Calculated properties

Crystal & Space group & System & Theory & Remark & log₁₀ of the permeability Φ (atoms m⁻¹ s⁻¹) at 100 °C & log₁₀ of the permeability Φ (atoms m⁻¹ s⁻¹) at 400 °C & log₁₀ of the permeability Φ (atoms m⁻¹ s⁻¹) at 800 °C \\
\hline
TiAlN$_{2}$ & I4$_{1}$/amd & S$_\text{i}$ diffusion, stable site: S in place of N, N pushed out, fastest path inside the (001) plane, 1 bar partial pressure of S$_{2}$, dilute, no compound forming & r2SCAN + harmonic transition-state theory & not checked against measurements; the small cell strains the interstitial, raising its energy; the small cell strains the saddle, raising its energy; one saddle of the network is mostly a move of host atoms, with an assumed prefactor; a lower path may have been missed & -107.9 & -52.3 & -26.3 \\
iridium monosilicide & Pnma & P$_\text{i}$ diffusion, P on the Si site with that atom kicked out in the ground state, along the fastest diffusion direction, [010], PH$_{3}$ and H$_{2}$ at 1 bar each, assuming a dilute solution and no compound formation & PBEsol + harmonic transition-state theory on rescaled r2SCAN geometries and vibrations & not checked against measurements; the lowest interstitial has a host atom off its site, which may take a high barrier to reach; in the undisturbed crystal it would dissolve less, bind to vacancies more strongly and perhaps move faster; one saddle of the network is mostly a move of host atoms, with an assumed prefactor; one hop wasn't confirmed by a DFT saddle, so a barrier may be higher & -18.9 & -0.5 & 8.1 \\